Simulation summary

formula; system; theory; remark; F 1s core-level binding energy (CLBE, from the surface's pre-adsorption vacuum level, aligned to one measured peak) [eV]
hexagonal La₂O₃(0001) hydroxylated to 10.0 OH groups/nm²; "F atom (bonded to La of the surface; accepting 2 H bonds from O) of reacted ClF3 (split into ClF2 (on La) and F (on La)), coverage 0.83 per nm²"; PBEsol ΔSCF on r2SCAN+rVV10 geometries; "its lab check passed, but had no case like this; one of several forms of this termination; the surface is metastable, as it has a lower form; other products may be lower; a little less sure, as it converged slowly"; 687.49